r²SCAN and HSE06 gives Gd2MoO6 (I4_1/acd) an ε_inf of 4.12, an ionic dielectric constant of 11.3, a refractive index (RI) of 2.03, an optical birefringence of 0.002, a sub-bandgap reflectance of 0.116 and an optical polarizability of 14.6 Å³ per formula unit.
r²SCAN+U and HSE06 predicts that NiV2O6 (P-31m) (remark: has imaginary modes) has an ε_inf of 7.85, a refractive index (RI) of 2.80, an optical birefringence of 0.676, a sub-bandgap reflectance of 0.225, an optical polarizability of 14.6 Å³ per formula unit and a frequency of the highest polar LO mode of 776 1/cm.
DFT-HSE06 gives F8Fe2Mn (I-42m) an ε_inf of 2.81, a refractive index (RI) of 1.68, an optical birefringence of 0.050, a sub-bandgap reflectance of 0.064 and an optical polarizability of 11.3 Å³ per formula unit.
r²SCAN and r²SCAN+rVV10 gives Cs2PSe5 (P-1) an ε_inf of 4.60, an ionic dielectric constant of 2.60, a refractive index (RI) of 2.14, an optical birefringence of 0.191, a sub-bandgap reflectance of 0.132 and an optical polarizability of 36.0 Å³ per formula unit.
r²SCAN and r²SCAN+rVV10 predicts that AgClO4Pb4 (P4/n) has an ε_inf of 5.33, an ionic dielectric constant of 7.12, a refractive index (RI) of 2.31, an optical birefringence of 0.019, a sub-bandgap reflectance of 0.156 and an optical polarizability of 29.3 Å³ per formula unit.
r²SCAN and r²SCAN+rVV10 predicts that CdI2-type SiS2 (P-3m1) has an ε_inf of 6.22, an ionic dielectric constant of 4.46, a refractive index (RI) of 2.49, an optical birefringence of 0.585, a sub-bandgap reflectance of 0.183 and an optical polarizability of 8.33 Å³ per formula unit.
r²SCAN+U and HSE06 gives MoO6TaZn2 (P2_1/m) an ε_inf of 5.23, an ionic dielectric constant of 71.2, a refractive index (RI) of 2.29, an optical birefringence of 0.132, a sub-bandgap reflectance of 0.153 and an optical polarizability of 15.3 Å³ per formula unit.
DFT-HSE06 gives brucite-type cadmium dihydroxide an ε_inf of 3.06, a refractive index (RI) of 1.75, an optical birefringence of 0.124, a sub-bandgap reflectance of 0.074 and an optical polarizability of 4.71 Å³ per formula unit. Experiment gives it a refractive index of 1.802 (at 589 nm, in the basal plane).
PBEsol+U gives Sc3TiO6 (P-1) an ε_inf of 4.75, an ionic dielectric constant of 10.5, a refractive index (RI) of 2.18, an optical birefringence of 0.017, a sub-bandgap reflectance of 0.137 and an optical polarizability of 15.4 Å³ per formula unit.
DFT-HSE06 predicts that Pb(OH)Br (Pnma) has an ε_inf of 4.47, a refractive index (RI) of 2.11, an optical birefringence of 0.068, a sub-bandgap reflectance of 0.128 and an optical polarizability of 9.88 Å³ per formula unit.
DFT-r2SCAN gives Ba4InO8Ta (Cmmm) an ε_inf of 4.09, an ionic dielectric constant of 20.0, a refractive index (RI) of 2.02, an optical birefringence of 0.028, a sub-bandgap reflectance of 0.114 and an optical polarizability of 28.1 Å³ per formula unit.
DFT-HSE06 predicts that CdCl2OPb (P2_1/c) has an ε_inf of 3.88, a refractive index (RI) of 1.97, an optical birefringence of 0.026, a sub-bandgap reflectance of 0.107 and an optical polarizability of 13.4 Å³ per formula unit.
r²SCAN+U and HSE06 predicts that MoO5P (Cc) has an ε_inf of 3.61, an ionic dielectric constant of 4.98, a refractive index (RI) of 1.90, an optical birefringence of 0.099, a sub-bandgap reflectance of 0.096 and an optical polarizability of 9.63 Å³ per formula unit.
DFT-r2SCAN predicts that As2CaMg2 (P-3m1) has an ε_inf of 7.67, an ionic dielectric constant of 6.33, a refractive index (RI) of 2.77, an optical birefringence of 0.062, a sub-bandgap reflectance of 0.220 and an optical polarizability of 19.2 Å³ per formula unit.
DFT-HSE06 predicts that PtS8Sn3 (R-3m) has an ε_inf of 6.80, a refractive index (RI) of 2.61, an optical birefringence of 0.679, a sub-bandgap reflectance of 0.199 and an optical polarizability of 42.5 Å³ per formula unit.
r²SCAN+U and HSE06 gives Ba4Mn2O7 (Cmce) an ε_inf of 4.37, an ionic dielectric constant of 11.1, a refractive index (RI) of 2.09, an optical birefringence of 0.016, a sub-bandgap reflectance of 0.125 and an optical polarizability of 26.8 Å³ per formula unit.
r²SCAN+U and HSE06 predicts that KMnCl3 (potassium manganese trichloride) (Pnma) has an ε_inf of 2.95, an ionic dielectric constant of 6.10, a refractive index (RI) of 1.72, an optical birefringence of 0.006, a sub-bandgap reflectance of 0.070 and an optical polarizability of 11.7 Å³ per formula unit.
r²SCAN and r²SCAN+rVV10 gives As4Ga3In (P-43m) an ε_inf of 12.0, an ionic dielectric constant of 2.25, a refractive index (RI) of 3.47, an optical birefringence of 0.000, a sub-bandgap reflectance of 0.305 and an optical polarizability of 35.8 Å³ per formula unit.
r²SCAN and HSE06 gives CrO6TeZn (P-31c) an ε_inf of 4.79, an ionic dielectric constant of 10.5, a refractive index (RI) of 2.19, an optical birefringence of 0.345, a sub-bandgap reflectance of 0.139 and an optical polarizability of 13.0 Å³ per formula unit.
DFT-HSE06 gives HgSe4SiTl2 (I-42m) an ε_inf of 8.26, a refractive index (RI) of 2.87, an optical birefringence of 0.185, a sub-bandgap reflectance of 0.234 and an optical polarizability of 36.2 Å³ per formula unit.
DFT-HSE06 gives C14H20Cl2N2Na2O7S2 (C2) an ε_inf of 2.66, a refractive index (RI) of 1.63, an optical birefringence of 0.102, a sub-bandgap reflectance of 0.057 and an optical polarizability of 41.8 Å³ per formula unit.
DFT-HSE06 predicts that InMgScSe3 (Cmcm) has an ε_inf of 8.03, a refractive index (RI) of 2.83, an optical birefringence of 0.046, a sub-bandgap reflectance of 0.229 and an optical polarizability of 25.1 Å³ per formula unit.
DFT-r2SCAN predicts that As2O6Sr (P-31m) has an ε_inf of 3.26, an ionic dielectric constant of 6.34, a refractive index (RI) of 1.81, an optical birefringence of 0.155, a sub-bandgap reflectance of 0.083 and an optical polarizability of 11.5 Å³ per formula unit.
DFT-HSE06 predicts that Ge4O9Sn (C2) has an ε_inf of 3.57, a refractive index (RI) of 1.89, an optical birefringence of 0.071, a sub-bandgap reflectance of 0.095 and an optical polarizability of 19.7 Å³ per formula unit.
r²SCAN and r²SCAN+rVV10 gives ReTe2 (rhenium ditelluride) (P-1) an ε_inf of 14.0, an ionic dielectric constant of 1.75, a refractive index (RI) of 3.74, an optical birefringence of 1.215, a sub-bandgap reflectance of 0.334 and an optical polarizability of 15.1 Å³ per formula unit.
DFT-HSE06 predicts that O6Ti2Zr (P1) has an ε_inf of 5.33, a refractive index (RI) of 2.31, an optical birefringence of 0.164, a sub-bandgap reflectance of 0.156 and an optical polarizability of 13.8 Å³ per formula unit.
r²SCAN and HSE06 gives Ca6FeN5 (P6_3/mcm) an ε_inf of 5.24, an ionic dielectric constant of 8.30, a refractive index (RI) of 2.29, an optical birefringence of 0.179, a sub-bandgap reflectance of 0.154 and an optical polarizability of 28.4 Å³ per formula unit.
DFT-HSE06 gives PrVO4 (I41/amd) an ε_inf of 3.70, a refractive index (RI) of 1.92, an optical birefringence of 0.192, a sub-bandgap reflectance of 0.100 and an optical polarizability of 10.1 Å³ per formula unit.
DFT-r2SCAN gives N8Si5Sr2 (Pmn2_1) an ε_inf of 4.27, an ionic dielectric constant of 8.15, a refractive index (RI) of 2.07, an optical birefringence of 0.020, a sub-bandgap reflectance of 0.121 and an optical polarizability of 22.6 Å³ per formula unit.
r²SCAN and HSE06 predicts that BaCu2O4Sr (Amm2) has an ε_inf of 4.27, an ionic dielectric constant of 8.99, a refractive index (RI) of 2.07, an optical birefringence of 0.469, a sub-bandgap reflectance of 0.121 and an optical polarizability of 15.4 Å³ per formula unit.
DFT-r2SCAN predicts that N4Sr3W (Pmn2_1) has an ε_inf of 4.61, an ionic dielectric constant of 5.48, a refractive index (RI) of 2.15, an optical birefringence of 0.022, a sub-bandgap reflectance of 0.133 and an optical polarizability of 20.2 Å³ per formula unit.
DFT-r2SCAN predicts that Rb2ZnH4 (Pnma) has an ε_inf of 2.90, an ionic dielectric constant of 3.99, a refractive index (RI) of 1.70, an optical birefringence of 0.006, a sub-bandgap reflectance of 0.068 and an optical polarizability of 11.9 Å³ per formula unit.